Compound; Space group; Theory; Remark; E_mix (ref. In4GaP5 and In4GaSb5, both Imm2) [meV atom⁻¹]
In4GaSb2P3; Cm, monoclinic; PBE+D3(BJ); doubtful: it includes the strain energy of another functional's geometry; 43.44